Calculated properties

We ran HSE on tetragonal BeCN2 (110) (I-42d, #122) (5.4 Å thin film) and found that its nearest-neighbor distance averaged over all atoms is 1.315 Å, its distance between the top and bottom atomic planes of the slab is 3.976 Å and its shortest interatomic distance d_min is 1.176 Å.

We ran r2SCAN+D3(BJ)+SOC on Sc2AsSb (P63/mmc) (remark: doubtful) and found that its DOS near EF (about ±0.4 eV) is 0.202 states/eV per atom.

When S_i (q = 0) in monoclinic Y6As5S (C2/m, #12) (36-atom supercell, referenced to the pure elements) is calculated with r²SCAN, the formation energy E_f is 1.67 eV.

When monoclinic ordered BaPdSe0.5S1.5 (Pm, #6) is calculated with HSE (remark: doubtful: it includes the strain energy of another functional's geometry), the BaPdS2–BaPdSe2 mixing energy (Cmcm endmembers as reference) is 5.663 meV per atom.

We ran r2SCAN+rVV10 on tetragonal ordered Sc4FeIn1.5Ga1.5 (I4/mmm, #139) and found that its DOS near EF (about ±0.4 eV) is 0.464 states/eV per atom.

When In substituting for Ga in GaAl3P3Sb (P3m1) (1 in 4) is calculated with HSE, the computed maximum bandgap in the neighbourhood of the Fermi energy is 0.686 eV and the computed electronic gap between occupied and empty levels is 0.686 eV.

When Au substituting for Ni (next to 2 Cr, 2 Fe and 8 Ni) in CrFeNi6 (P4/mmm) (1 in 24) is calculated with r2SCAN+rVV10 (remark: doubtful: it includes the strain energy of another functional's geometry), the substitutional energy is 0.63 eV.

We ran r2SCAN+D3(BJ) on rutile iridium oxide (101) (10.3 Å thin film) and found that its surface energy per unit area is 2.24 J/m².

When Fr2Ni3Te4 (Fmmm) is calculated with GGA-PBEsol, the lowest q = 0 optical phonon frequency ν_opt (minus sign if imaginary) is 33.88 1/cm.

We ran HISS on Pt substituting for Li in Cs2LiPO4 (Cmc21) (1 in 4) (remark: doubtful) and found that its computed maximum bandgap in the neighbourhood of the Fermi energy is 3.284 eV.

When ScZrSnC (P-3m1) is calculated with LDA, the DOS near EF (about ±0.4 eV) is 0.387 states/eV per atom.

When Pb_Mg in antiperovskite MgCo3C (Pm-3m, #221) (1 out of 8) is calculated with r2SCAN+rVV10, the spin polarisation near the Fermi level is -22.00 % and the largest on-site spin moment is 1.065 μB.